## bimolecular gas-phase exchange MoO2Cl2 + Al(C2H5)3 → MoO2(C2H5)Cl + Al(C2H5)2Cl
ωB97X-D3(BJ) results
transition-state entropy at 298 K and 1 bar (relative to the separated reactants, singlet path): -199.7 J/(mol K)
zero-point contribution to the transition-state enthalpy (relative to the separated reactants, singlet path): 6.0 kJ/mol

## amorphous SiO2 with 4.1 OH per nm², reaction Ru(C6H6)(chd) → Ru(C6H6)* + chd (Ru(C6H6)(chd) = (benzene)(1,3-cyclohexadiene)ruthenium) at a full inhibitor layer of bis(dimethylamino)dimethylsilane (bound by SiMe2(NMe2)2 + H* → SiC4H12N* + C2H7N; 2.1 per nm²), 1.45 nm² cell, gas at 10 Pa
transition-state theory on rev-vdW-DF2//r²SCAN+rVV10 results
remark: not checked against measurements; from a constrained structure, not a true saddle; includes a rearrangement of the surface; one patch of a glass that a learned potential made; the constraint may raise the top; the products lie above the transition state; the slab has a lower form; with estimated vibrations
decadic logarithm of the rate coefficient in s⁻¹ for reaction out of the adsorbed state at 250 °C: -21.7

## gallium antimonide in F-43m, substitutional Tl on the Ga sublattice at an anti-phase boundary on (110), in the q = 0 charge state
HSE06 on r²SCAN geometries (VASP) results
remark: not checked against measurements
E_seg at the site nearest the fault plane, negative for binding: -0.067 eV

## bare (0001)-oriented ruthenium surface, B atom (bonded to 3 H, and to 3 Ru of the surface) of intact adsorbed BH3, surface coverage 0.99 nm⁻²
RPBE ΔSCF on r²SCAN+rVV10 geometries results
remark: its lab check passed, but had no case like this
binding energy of the B 1s photoemission line (zero at the Fermi level, calibrated using one measured line): 189.13 eV

## dissociative (e,2e) reaction of gas-phase InCl(OH) leading to neutral In(OH) and the Cl⁺ ion
CCSD(T)//ωB97X-D3(BJ) results
remark: not checked against measurements
0 K thermochemical threshold energy: 14.80 eV

## free-standing MoSi2N4 monolayer with Mo at the Si site
rev-vdW-DF2 results
remark: such values missed their lab check
charge-state transition level (+/0) referenced to the VBM: 0.08 eV
charge-state transition level (+/0) under the CBM: 1.69 eV
ε(+1/0) − E_vac: -5.50 eV
charge-state transition level (0/-) referenced to the VBM: 1.91 eV
charge-state transition level (0/-) under the CBM: -0.15 eV
ε(0/-1) − E_vac: -3.67 eV

## loss of O⁻ from MoO2I2 on gas-phase electron attachment to leave neutral MoOI2
B2GP-PLYP-D3(BJ)//ωB97X-D3(BJ) results
remark: not checked against measurements
0 K thermochemical threshold energy: 5.05 eV

## clean TiN(100), N atom (bonded to 2 C and Zr) of intact adsorbed Zr(NMe2)4, surface coverage 0.86 nm⁻²
r²SCAN ΔSCF on r²SCAN+rVV10 geometries results
remark: its lab check passed, but had no case like this; the hole is probably overscreened in this small cell; a charge-transfer final state, so the main line may lie higher
binding energy of the N 1s photoemission line (zero at the Fermi level, calibrated using one measured line): 398.69 eV
ΔE_B(N 1s) relative to the substrate line: 1.47 eV
screening component of the substrate-referenced nitrogen 1s binding-energy shift: 1.51 eV